DFT results

r2SCAN+U run on Sr2NbVO6 (I4/m) finished: bulk modulus K = 170 GPa
DFT-r2SCAN run on barium iridium tin boride (Ba2Ir2Sn2B) (C2/m, #12) finished: bulk modulus K = 46 GPa
DFT-r2SCAN run on PdSnF6 (P-31c) finished: bulk modulus K = 42 GPa
r2SCAN+rVV10 run on Sc5AsTe5 (C2/m, #12) finished: bulk modulus K = 61 GPa